[harmonic transition-state theory on RPBE//rev-vdW-DF2] reaction Co(iPr-amd)* + H* → Co* + HiPr-amd* on Co(0001), HiPr-amd: N,N'-diisopropylacetamidine, iPr-amd: N,N'-diisopropylacetamidinate (remark: the saddle is only one stage's, and another may be higher; DFT didn't follow the whole path): log10 of the forward rate constant in s⁻¹ (200 °C, per site at unit coverages) = -5.3, log10 of the forward rate constant in s⁻¹ (300 °C, per site at unit coverages) = -2.0, log10 of the forward rate constant in s⁻¹ (400 °C, per site at unit coverages) = 0.3, log10 of the backward rate constant in s⁻¹ (300 °C, per site at unit coverages) = 5.9
[harmonic transition-state theory on RPBE//rev-vdW-DF2] reaction Al(Me-amd)* → Al* + Me-amd* on Al-terminated θ-CuAl2(001) precovered with 8.2 N per nm², 1.46 nm² cell, Me-amd: N,N'-dimethylacetamidinate (remark: the surface itself rearranges; the saddle has no imaginary mode on a rigid slab; the search may have missed a lower arrangement of the layer; may include a further rebuilding of the surface; the barrier may be too low, as DFT didn't follow the whole path; DFT didn't follow the whole path): log10 of the forward rate constant in s⁻¹ (200 °C) = -9.2, log10 of the forward rate constant in s⁻¹ (300 °C) = -5.8, log10 of the forward rate constant in s⁻¹ (400 °C) = -3.4
[harmonic transition-state theory on RPBE//rev-vdW-DF2] CH3NC(CH3)(O)NCH3* → CH3NC(CH3)O* + CH3N* on Ru(10-11): log10 of the forward rate constant in s⁻¹ (200 °C) = 9.3, log10 of the forward rate constant in s⁻¹ (300 °C) = 10.1, log10 of the forward rate constant in s⁻¹ (400 °C) = 10.6, log10 of the backward rate constant in s⁻¹ (300 °C, per site at unit coverages) = -4.8
[harmonic transition-state theory on r²SCAN+rVV10//rev-vdW-DF2] CH2C(a) → CH2(a) + C(a) on the nickel (111) surface (remark: the same calculation in rev-vdW-DF2 missed its lab check on barriers): log10 of the forward rate constant in s⁻¹ (200 °C) = -3.9, log10 of the forward rate constant in s⁻¹ (300 °C) = -1.0, log10 of the forward rate constant in s⁻¹ (400 °C) = 1.1, log10 of the backward rate constant in s⁻¹ (300 °C, per site at unit coverages) = 5.7
[harmonic transition-state theory on rev-vdW-DF2] elementary step AlH3(N(CH3)3)* → AlH3* + N(CH3)3* over the Al/Rh-terminated RhAl(110) slab (remark: this method missed its lab check on barriers; it probably has a faster way to split): log10 of the forward rate constant in s⁻¹ (200 °C) = 5.1, log10 of the forward rate constant in s⁻¹ (300 °C) = 6.7, log10 of the forward rate constant in s⁻¹ (400 °C) = 7.8, log10 of the backward rate constant in s⁻¹ (300 °C, per site at unit coverages) = 8.3, log10 of the reaction probability per collision from the gas (300 °C) = 0.0
[harmonic transition-state theory on RPBE//rev-vdW-DF2] CH3C(CH3)O* → CH3C(CH2)O* + H* on Mo(110): log10 of the forward rate constant in s⁻¹ (200 °C) = 8.6, log10 of the forward rate constant in s⁻¹ (300 °C) = 9.4, log10 of the forward rate constant in s⁻¹ (400 °C) = 9.9, log10 of the backward rate constant in s⁻¹ (300 °C, per site at unit coverages) = 3.8, log10 of the reaction probability per collision from the gas (300 °C) = -3.1
[harmonic transition-state theory on r²SCAN+rVV10//rev-vdW-DF2] decomposition of surface-bound RhCl2 to surface-bound RhCl and Cl on Rh(111) with 15.9 coadsorbed Si atoms per nm², surface cell area 1.01 nm² (remark: the same calculation in rev-vdW-DF2 missed its lab check on clean surfaces' barriers; a bond is so stretched that an adsorbate may be little more than its pieces; the slab's lower magnetic state isn't used): log10 of the forward rate constant in s⁻¹ (200 °C) = 7.8, log10 of the forward rate constant in s⁻¹ (300 °C) = 8.7, log10 of the forward rate constant in s⁻¹ (400 °C) = 9.3
[harmonic transition-state theory on r²SCAN+rVV10//rev-vdW-DF2] the reaction SiFI2* → SiI2* + F* on Ru/Si-terminated CsCl-type RuSi(110) (remark: the same calculation in rev-vdW-DF2 missed its lab check on barriers): log10 of the forward rate constant in s⁻¹ (200 °C) = -3.3, log10 of the forward rate constant in s⁻¹ (300 °C) = -0.5, log10 of the forward rate constant in s⁻¹ (400 °C) = 1.4, log10 of the backward rate constant in s⁻¹ (300 °C, per site at unit coverages) = 10.8
[harmonic transition-state theory on r²SCAN+rVV10//rev-vdW-DF2] the reaction TaH3Cp2* → TaH3(Cp)* + (Cp)* on Si-terminated TaSi2(10-12) (remark: the same calculation in rev-vdW-DF2 missed its lab check on barriers; it probably has a faster way to split; DFT didn't follow the whole path): log10 of the forward rate constant in s⁻¹ (200 °C) = 3.5, log10 of the forward rate constant in s⁻¹ (300 °C) = 5.2, log10 of the forward rate constant in s⁻¹ (400 °C) = 6.3, log10 of the reaction probability per collision from the gas (300 °C) = -0.1
[harmonic transition-state theory on optB88-vdW//rev-vdW-DF2] reaction Al(CH2CHCH2)(N(CH3)2)* → Al(N(CH3)2)* + CH2CHCH2* on Al/Ir-terminated IrAl(110) (remark: the same calculation in rev-vdW-DF2 missed its lab check on barriers): log10 of the forward rate constant in s⁻¹ (200 °C) = 8.5, log10 of the forward rate constant in s⁻¹ (300 °C) = 9.5, log10 of the forward rate constant in s⁻¹ (400 °C) = 10.2, log10 of the backward rate constant in s⁻¹ (300 °C, per site at unit coverages) = 5.8
[harmonic transition-state theory on r²SCAN+rVV10//rev-vdW-DF2] surface step WBr5* + Zn* → WBr4* + ZnBr* on the (110) face of tungsten (remark: the same calculation in rev-vdW-DF2 missed its lab check on barriers; only an estimate, as no saddle converged): log10 of the forward rate constant in s⁻¹ (200 °C, per site at unit coverages) = 9.1, log10 of the forward rate constant in s⁻¹ (300 °C, per site at unit coverages) = 9.7, log10 of the forward rate constant in s⁻¹ (400 °C, per site at unit coverages) = 10.1, log10 of the backward rate constant in s⁻¹ (300 °C, per site at unit coverages) = 3.6
[harmonic transition-state theory on r²SCAN+rVV10//rev-vdW-DF2] elementary step TiH* → Ti* + H* on the (100) surface of TiN with mixed N/Ti termination (remark: the same calculation in rev-vdW-DF2 missed its lab check on barriers): log10 of the forward rate constant in s⁻¹ (200 °C) = -0.1, log10 of the forward rate constant in s⁻¹ (300 °C) = 2.1, log10 of the forward rate constant in s⁻¹ (400 °C) = 3.7, log10 of the backward rate constant in s⁻¹ (300 °C, per site at unit coverages) = 11.7
[harmonic transition-state theory on rev-vdW-DF2] reaction of adsorbed Al(CH3) with adsorbed H to form adsorbed Al and adsorbed CH4 on Al-terminated RuAl(100) (remark: this method missed its lab check on barriers; a lower minimum lies just before the saddle): log10 of the forward rate constant in s⁻¹ (200 °C, per site at unit coverages) = -1.7, log10 of the forward rate constant in s⁻¹ (300 °C, per site at unit coverages) = 1.0, log10 of the forward rate constant in s⁻¹ (400 °C, per site at unit coverages) = 2.8
[harmonic transition-state theory on optB88-vdW//rev-vdW-DF2] acetylacetonate release SiH3OC(CH3)(CHC(CH3)(O))* → acac* + SiH3* on mixed Ni/Si-terminated NiSi(111), acac: acetylacetonate (remark: the same calculation in rev-vdW-DF2 missed its lab check on barriers; a lower, chelated state may have been missed): log10 of the forward rate constant in s⁻¹ (200 °C) = 7.9, log10 of the forward rate constant in s⁻¹ (300 °C) = 8.6, log10 of the forward rate constant in s⁻¹ (400 °C) = 9.1
[harmonic transition-state theory on r²SCAN+rVV10//rev-vdW-DF2] the reaction PH3* → PH2* + H* on Si-terminated IrSi(011) (axes b < a < c) (remark: the same calculation in rev-vdW-DF2 missed its lab check on barriers; the saddle has no imaginary mode on a rigid slab): log10 of the forward rate constant in s⁻¹ (200 °C) = 10.2, log10 of the forward rate constant in s⁻¹ (300 °C) = 10.6, log10 of the forward rate constant in s⁻¹ (400 °C) = 10.8, log10 of the backward rate constant in s⁻¹ (300 °C, per site at unit coverages) = 3.9, log10 of the reaction probability per collision from the gas (300 °C) = 0.0
[harmonic transition-state theory on rev-vdW-DF2] dissociation step cyclo[CH2CH2CHCHCH]_ads → CpH_ads + H_ads on the Mo3Si(110) slab terminated by Si (remark: this method missed its lab check on barriers): log10 of the forward rate constant in s⁻¹ (200 °C) = 5.5, log10 of the forward rate constant in s⁻¹ (300 °C) = 6.7, log10 of the forward rate constant in s⁻¹ (400 °C) = 7.5, log10 of the backward rate constant in s⁻¹ (300 °C, per site at unit coverages) = 8.9
[harmonic transition-state theory on RPBE//rev-vdW-DF2] reaction H2* + Cl* → HCl* + H* on Al-terminated γ-TiAl(110) (remark: a lower path, on which other bonds change too, may exist): log10 of the forward rate constant in s⁻¹ (200 °C, per site at unit coverages) = -4.9, log10 of the forward rate constant in s⁻¹ (300 °C, per site at unit coverages) = -2.2, log10 of the forward rate constant in s⁻¹ (400 °C, per site at unit coverages) = -0.3, log10 of the backward rate constant in s⁻¹ (300 °C, per site at unit coverages) = 5.1
[harmonic transition-state theory on optB88-vdW//rev-vdW-DF2] surface reaction Al(N(CH3)2)[MeC(NMe)2]* → Al(N(CH3)2)* + MeC(NMe)2* on NiAl(110) terminated by Al and Ni, Me-amd: N,N'-dimethylacetamidinate (remark: the same calculation in rev-vdW-DF2 missed its lab check on barriers; the saddle has no imaginary mode on a rigid slab; DFT didn't follow the whole path): log10 of the forward rate constant in s⁻¹ (200 °C) = 0.4, log10 of the forward rate constant in s⁻¹ (300 °C) = 2.4, log10 of the forward rate constant in s⁻¹ (400 °C) = 3.7, log10 of the backward rate constant in s⁻¹ (300 °C, per site at unit coverages) = 10.5
[harmonic transition-state theory on rev-vdW-DF2] reaction Mo((CH3)3CN)(NH2)* → Mo((CH3)3CNH)(NH)* on Mo/N-terminated β-Mo2N(001) (remark: this method missed its lab check on barriers; the program warned about an electronic state; a much lower path may exist): log10 of the forward rate constant in s⁻¹ (200 °C) = -13.4, log10 of the forward rate constant in s⁻¹ (300 °C) = -8.7, log10 of the forward rate constant in s⁻¹ (400 °C) = -5.5
[harmonic transition-state theory on RPBE//rev-vdW-DF2] the reaction Ir(acac)(CO)2* → Ir(acac)(CO)* + CO* on Ir(111) precovered with 7.4 Si per nm², 1.61 nm² cell, acac: acetylacetonate (remark: only an estimate, as no saddle converged; may be too fast, as any rise to the separated fragments isn't counted): log10 of the forward rate constant in s⁻¹ (200 °C) = 7.9, log10 of the forward rate constant in s⁻¹ (300 °C) = 8.9, log10 of the forward rate constant in s⁻¹ (400 °C) = 9.7, log10 of the reaction probability per collision from the gas (300 °C) = -6.2
[harmonic transition-state theory on rev-vdW-DF2] NH2* → NH* + H* on the Mo/Si-terminated (110) surface of tetragonal MoSi2 (remark: this method missed its lab check on barriers; a much lower path may exist): log10 of the forward rate constant in s⁻¹ (200 °C) = 2.8, log10 of the forward rate constant in s⁻¹ (300 °C) = 4.7, log10 of the forward rate constant in s⁻¹ (400 °C) = 6.0, log10 of the backward rate constant in s⁻¹ (300 °C, per site at unit coverages) = 0.3
[harmonic transition-state theory on r²SCAN+rVV10//rev-vdW-DF2] the reaction SiBr2I2* → SiBrI2* + Br* on Si-terminated C54-TiSi2(111) (remark: the same calculation in rev-vdW-DF2 missed its lab check on barriers; the path may rise further; only an estimate, as no saddle converged; further bonds break past the saddle): log10 of the forward rate constant in s⁻¹ (200 °C) = 7.3, log10 of the forward rate constant in s⁻¹ (300 °C) = 8.3, log10 of the forward rate constant in s⁻¹ (400 °C) = 9.0, log10 of the backward rate constant in s⁻¹ (300 °C, per site at unit coverages) = -1.2, log10 of the reaction probability per collision from the gas (300 °C) = -4.0
[harmonic transition-state theory on rev-vdW-DF2] SiHCl3* → SiCl3* + H* on the Si-terminated tetragonal WSi2(112) surface (remark: this method missed its lab check on barriers): log10 of the forward rate constant in s⁻¹ (200 °C) = 7.7, log10 of the forward rate constant in s⁻¹ (300 °C) = 8.4, log10 of the forward rate constant in s⁻¹ (400 °C) = 8.9, log10 of the backward rate constant in s⁻¹ (300 °C, per site at unit coverages) = -2.6, log10 of the reaction probability per collision from the gas (300 °C) = -4.4
[harmonic transition-state theory on RPBE//rev-vdW-DF2] CH3NCCH2* → CH2CNCH2* + H* on the Si-terminated CoSi2(111) surface: log10 of the forward rate constant in s⁻¹ (200 °C) = -3.9, log10 of the forward rate constant in s⁻¹ (300 °C) = -1.1, log10 of the forward rate constant in s⁻¹ (400 °C) = 0.9, log10 of the backward rate constant in s⁻¹ (300 °C, per site at unit coverages) = 9.2, log10 of the reaction probability per collision from the gas (300 °C) = -8.5
[harmonic transition-state theory on rev-vdW-DF2] surface reaction Al(CH3)3(ads) + ScBr3(ads) → Al(CH3)3Br(ads) + ScBr2(ads) on Al/Sc-terminated Al3Sc(111) (remark: this method missed its lab check on barriers; the saddle is only one stage's, and another may be higher; DFT didn't follow the whole path): log10 of the forward rate constant in s⁻¹ (200 °C, per site at unit coverages) = 2.6, log10 of the forward rate constant in s⁻¹ (300 °C, per site at unit coverages) = 4.6, log10 of the forward rate constant in s⁻¹ (400 °C, per site at unit coverages) = 6.1
[harmonic transition-state theory on r²SCAN+rVV10//rev-vdW-DF2] CH3NH* → CH2NH* + H* on the Al-terminated Al3Ta(110) surface (remark: the same calculation in rev-vdW-DF2 missed its lab check on barriers): log10 of the forward rate constant in s⁻¹ (200 °C) = -6.4, log10 of the forward rate constant in s⁻¹ (300 °C) = -3.1, log10 of the forward rate constant in s⁻¹ (400 °C) = -0.8, log10 of the backward rate constant in s⁻¹ (300 °C, per site at unit coverages) = 7.8
[harmonic transition-state theory on r²SCAN+rVV10//rev-vdW-DF2] formation of TiCpCl2* + Al(CH3)2Cl2* from TiCpCl3* + Al(CH3)2Cl* on the Al-terminated Al3Ti(110) slab (remark: the same calculation in rev-vdW-DF2 missed its lab check on barriers; may include the slab's own magnetism; an adsorbate has partly split; only an estimate, as no saddle converged): log10 of the forward rate constant in s⁻¹ (200 °C, per site at unit coverages) = 13.0, log10 of the forward rate constant in s⁻¹ (300 °C, per site at unit coverages) = 12.6, log10 of the forward rate constant in s⁻¹ (400 °C, per site at unit coverages) = 12.3
[harmonic transition-state theory on r²SCAN+rVV10//rev-vdW-DF2] OH* dissociation to H* and O* on the Si-terminated NiSi2(111) surface (remark: the same calculation in rev-vdW-DF2 missed its lab check on barriers): log10 of the forward rate constant in s⁻¹ (200 °C) = -3.7, log10 of the forward rate constant in s⁻¹ (300 °C) = -0.9, log10 of the forward rate constant in s⁻¹ (400 °C) = 1.1, log10 of the backward rate constant in s⁻¹ (300 °C, per site at unit coverages) = 6.1
[harmonic transition-state theory on RPBE//rev-vdW-DF2] reaction Ta((CH3)3CN)(NH2)* → Ta((CH3)3CN)* + NH2* on N-terminated ε-TaN(10-11): log10 of the forward rate constant in s⁻¹ (200 °C) = 2.8, log10 of the forward rate constant in s⁻¹ (300 °C) = 4.6, log10 of the forward rate constant in s⁻¹ (400 °C) = 5.9, log10 of the backward rate constant in s⁻¹ (300 °C, per site at unit coverages) = 8.9
[harmonic transition-state theory on RPBE//rev-vdW-DF2] decomposition of chemisorbed or physisorbed Hf(NH2) to surface-bound Hf(NH) and H on Hf/N-terminated HfN(100) (remark: the program warned about an electronic state; the barrier may be too low, as DFT didn't follow the whole path): log10 of the forward rate constant in s⁻¹ (200 °C) = 5.7, log10 of the forward rate constant in s⁻¹ (300 °C) = 7.0, log10 of the forward rate constant in s⁻¹ (400 °C) = 7.9, log10 of the backward rate constant in s⁻¹ (300 °C, per site at unit coverages) = 0.2
[harmonic transition-state theory on rev-vdW-DF2] decomposition of chemisorbed or physisorbed CH3NH to surface-bound CH2NH and H on Si/Ti-terminated Ti5Si3(0001) (remark: this method missed its lab check on barriers; the program warned about an electronic state): log10 of the forward rate constant in s⁻¹ (200 °C) = 5.3, log10 of the forward rate constant in s⁻¹ (300 °C) = 6.6, log10 of the forward rate constant in s⁻¹ (400 °C) = 7.5, log10 of the backward rate constant in s⁻¹ (300 °C, per site at unit coverages) = -2.2